CCSD(T) with measured sublimation enthalpies predicts that the reaction Ru(Me-amd)2(CO)2(g) + 2 N2H4(g) → Ru(s) + 8 HCN(g) + 2 CO(g) + 9 H2(g) (Me-amd: N,N'-dimethylacetamidinate) has a ΔH(298 K) of reaction of 9.28 eV. CCSD(T) with measured sublimation enthalpies gives the reaction Mo(N(CH3)2)4(g) + 2 Si2H6(g) → Mo(s) + 4 SiH3N(CH3)2(g) a ΔH(298 K) of reaction of -3.82 eV.